Computed values

titanium diboride (TiB2) [P6/mmm], AlB2-type crystal, [2-1-10] shear loading on (0001), cell otherwise free to relax by r2SCAN meta-GGA → ε⊥ (normal to the slip plane) at shear strain γ = 21% 5.0 %, ε⊥ (normal to the slip plane) at shear strain γ = 24.5% 6.6 %, ε⊥ (normal to the slip plane) at shear strain γ = 28% 8.3 %, ε⊥ (normal to the slip plane) at shear strain γ = 31.5% 10.2 %, ε⊥ (normal to the slip plane) at shear strain γ = 35% 12.0 %, ε⊥ (normal to the slip plane) at shear strain γ = 38.5% 13.7 %
TiAl [P4/mmm], L10 structure, in biaxial tension in (001), equal strains in the plane, free along its normal by r2SCAN meta-GGA (remark: run without spin, though a magnetic state lies lower at the highest stress; past the first instability in r2SCAN) → ε⊥ at biaxial strain ε∥ = 8% -9.6 %, ε⊥ at biaxial strain ε∥ = 9% -11.3 %, ε⊥ at biaxial strain ε∥ = 10% -13.9 %
ZrSi2 [Cmcm], C49 structure, axes c < a < b, in shear on (010) along [001], other stresses relaxed by r2SCAN meta-GGA → ε⊥ (normal to the slip plane) at shear strain γ = 17.5% 2.9 %, ε⊥ (normal to the slip plane) at shear strain γ = 19.2% 3.6 %, ε⊥ (normal to the slip plane) at shear strain γ = 21% 4.2 %
ZnTe [F-43m], in shear on (111) along [1-10], other stresses relaxed by r2SCAN meta-GGA → ε⊥ (normal to the slip plane) at shear strain γ = 42% -1.5 %, ε⊥ (normal to the slip plane) at shear strain γ = 45.5% -1.7 %
GaSb [F-43m], under a constant hydrostatic pressure of 4 GPa, in shear on (111) along [11-2], other stresses relaxed, stress and strain counted from the hydrostatic state by r2SCAN meta-GGA → ε⊥ (normal to the slip plane) at shear strain γ = 21% 0.0 %, ε⊥ (normal to the slip plane) at shear strain γ = 24.5% -0.3 %, ε⊥ (normal to the slip plane) at shear strain γ = 26.3% -0.4 %, ε⊥ (normal to the slip plane) at shear strain γ = 28% -0.5 %, ε⊥ (normal to the slip plane) at shear strain γ = 29.8% -0.7 %, ε⊥ (normal to the slip plane) at shear strain γ = 31.5% -0.9 %
potassium metatantalate (KTaO3) [Pm-3m], cubic perovskite phase, pure shear stress on the (110) plane in the [1-10] direction by r2SCAN meta-GGA (remark: past the first instability in r2SCAN) → ε⊥ (normal to the slip plane) at shear strain γ = 1.4% 0.0 %, ε⊥ (normal to the slip plane) at shear strain γ = 3.5% 0.2 %, ε⊥ (normal to the slip plane) at shear strain γ = 7% 0.7 %, ε⊥ (normal to the slip plane) at shear strain γ = 10.5% 1.6 %, ε⊥ (normal to the slip plane) at shear strain γ = 14% 2.8 %, ε⊥ (normal to the slip plane) at shear strain γ = 17.5% 4.3 %
elemental tin (Sn) [I4_1/amd], β-Sn-type lattice sheared on (110) toward [001], with every other stress component relaxed by r2SCAN meta-GGA (remark: past the first instability in r2SCAN) → ε⊥ (normal to the slip plane) at shear strain γ = 10.5% 0.5 %, ε⊥ (normal to the slip plane) at shear strain γ = 12.2% 0.6 %, ε⊥ (normal to the slip plane) at shear strain γ = 14% 0.7 %, ε⊥ (normal to the slip plane) at shear strain γ = 17.5% 0.6 %
aluminium antimonide (AlSb) [F-43m], shear plane (111), shear direction [1-10], remaining stresses zero by r2SCAN meta-GGA → ε⊥ (normal to the slip plane) at shear strain γ = 21% 0.1 %, ε⊥ (normal to the slip plane) at shear strain γ = 24.5% -0.1 %, ε⊥ (normal to the slip plane) at shear strain γ = 28% -0.4 %, ε⊥ (normal to the slip plane) at shear strain γ = 31.5% -0.9 %, ε⊥ (normal to the slip plane) at shear strain γ = 35% -1.6 %
elemental rhodium (Rh) [Fm-3m], shear plane (001), shear direction [110], remaining stresses zero by r2SCAN meta-GGA (remark: past the first instability in r2SCAN) → ε⊥ (normal to the slip plane) at shear strain γ = 14% 3.0 %, ε⊥ (normal to the slip plane) at shear strain γ = 17.5% 4.6 %, ε⊥ (normal to the slip plane) at shear strain γ = 18.6% 5.2 %, ε⊥ (normal to the slip plane) at shear strain γ = 21% 6.7 %, ε⊥ (normal to the slip plane) at shear strain γ = 24.5% 9.1 %